Calculated properties

Within DFT (PBEsol), Ni8Co3 [C2/m] is found to have a shortest interatomic distance of 2.423 Å.
Within HSE06 hybrid DFT, CuAuSeS3 [P2_1/m] is found to have a shortest interatomic distance of 2.079 Å.
Within DFT (PBEsol), Ga2InBaGe [C2] is found to have a shortest interatomic distance of 2.538 Å.
Within DFT (PBEsol), TaZrC2 [C2/m] is found to have a shortest interatomic distance of 2.235 Å.
Al5Ag3 [Cm] was studied in r2SCAN meta-GGA, where its shortest interatomic distance equals 2.719 Å.
CsTeSe3 [P2_1/c] was studied in HSE06 hybrid DFT, where its shortest interatomic distance equals 2.347 Å.
Within r2SCAN meta-GGA, Ag2Pt [P2/m] is found to have a shortest interatomic distance of 2.726 Å.
Co2Sc3Si4 [C2/m] was studied in r2SCAN meta-GGA, where its shortest interatomic distance equals 2.223 Å.
Within HSE06 hybrid DFT, Ca5SrS6 [C2/m] is found to have a shortest interatomic distance of 2.815 Å.
Within HSE06 hybrid DFT, Al3In2P4Sb [Cm] is found to have a shortest interatomic distance of 2.369 Å.
Within r2SCAN meta-GGA, TiSiGe [P2/c] is found to have a shortest interatomic distance of 2.484 Å.
NiZr2Ge2 [C2/m] was studied in r2SCAN meta-GGA, where its shortest interatomic distance equals 2.312 Å.
Within DFT (PBEsol), SnIn2 [C2/m] is found to have a shortest interatomic distance of 3.253 Å.
InAlPSb [P21/m] was studied in r2SCAN meta-GGA, where its shortest interatomic distance equals 2.387 Å.
Zn3Cd2SSe4 [C2] was studied in HSE06 hybrid DFT, where its shortest interatomic distance equals 2.362 Å.
Tl3Na2Br5 [C2/m] was studied in HSE06 hybrid DFT, where its shortest interatomic distance equals 2.998 Å.
Within r2SCAN meta-GGA, Pd8MnV2 [C2/m] is found to have a shortest interatomic distance of 2.635 Å.
Within HSE06 hybrid DFT, Bi2MgO4 [C2/m] is found to have a shortest interatomic distance of 2.047 Å.
Within r2SCAN meta-GGA, Mo4W2NbTa2 [C2/m] is found to have a shortest interatomic distance of 2.707 Å.
Within DFT (PBEsol), Cr2FeSe4 [C2/m] is found to have a shortest interatomic distance of 2.407 Å.
Within r2SCAN meta-GGA, Cu2Ac2O5 [C2/m] is found to have a shortest interatomic distance of 1.849 Å.
MnOF2 [P2_1/c] was studied in r2SCAN meta-GGA, where its shortest interatomic distance equals 1.275 Å.
Within DFT (PBEsol), Fe3Ir8 [C2/m] is found to have a shortest interatomic distance of 2.615 Å.
Within DFT (PBEsol), Ga2La5 [C2/c] is found to have a shortest interatomic distance of 3.085 Å.
Within r2SCAN meta-GGA, In3GaPSb3 [Cm] is found to have a shortest interatomic distance of 2.378 Å.
strontium molybdate (SrMoO4) [P2_1/c] was studied in HSE06 hybrid DFT, where its shortest interatomic distance equals 1.749 Å.
Within r2SCAN meta-GGA, ZnAuPd3 [C2/c] is found to have a shortest interatomic distance of 2.722 Å.
Within r2SCAN meta-GGA, Ga3Co2La3 [C2/m] is found to have a shortest interatomic distance of 2.402 Å.
Within DFT (PBEsol), In2Au3Pd [C2/m] is found to have a shortest interatomic distance of 2.756 Å.
Al2Pt8Rh [C2/m] was studied in r2SCAN meta-GGA, where its shortest interatomic distance equals 2.590 Å.
Within DFT (PBEsol), Ni2PdCoFe2 [C2/m] is found to have a shortest interatomic distance of 2.471 Å.
Within r2SCAN meta-GGA, TiZrSiGe [Pm] is found to have a shortest interatomic distance of 2.469 Å.